Simulation summary

Task: estimate the r2SCAN result for a Ga atom (bonded to 5 O; 3.95 Å from the defect) at an O vacancy (charge 0; the missing O was bonded to 1 In, 1 Ga and 2 Zn; nearest metals Zn at 1.7 Å, Ga at 1.8 Å, Zn at 2.3 Å, In at 2.4 Å and Zn at 2.9 Å) in amorphous InGaZnO4 (cooled at 3 K/ps) (remark: such values missed their lab check; a learned potential made the glass).
Answer: gallium-71 quadrupolar coupling C_Q -13.4 MHz and ηQ 0.38

Q: What does r2SCAN give for a Ga atom (bonded to 5 O at 1.84 to 2.32 Å) in amorphous In-Ga-Zn oxide (In:Ga:Zn = 1:2:1) (defect-free, quenched sample 3) (remark: such values missed their lab check; a learned potential made the glass)?
A: The gallium-71 quadrupolar coupling C_Q is -15.6 MHz and the ηQ is 0.51.

Q: What does r2SCAN give for a Ga atom (bonded to 5 O; to 4 O without the defect; 2.54 Å from the defect) at interstitial H (charge +1; as a hydroxyl; nearest metals Ga at 2.5 Å, Zn at 2.6 Å, In at 2.7 Å, In at 2.9 Å and In at 3.1 Å) in amorphous In-Ga-Zn oxide (In:Ga:Zn = 3:1:1) (remark: such values missed their lab check; a learned potential made the glass)?
A: The gallium-71 quadrupolar coupling C_Q is -22.4 MHz and the ηQ is 0.30.

Q: What does r2SCAN give for a Ga atom (bonded to 6 O; to 5 O without the defect; 3.80 Å from the defect) at an O vacancy (charge 0; the missing O was bonded to 3 Ga; nearest metals Ga at 1.7 Å, Ga at 1.9 Å, Ga at 3.1 Å, Ga at 3.2 Å and Ga at 3.7 Å) in amorphous Ga2O3 (remark: such values missed their lab check; a learned potential made the glass; includes a lasting rearrangement of the glass)?
A: The gallium-71 quadrupolar coupling C_Q is 13.3 MHz and the ηQ is 0.08.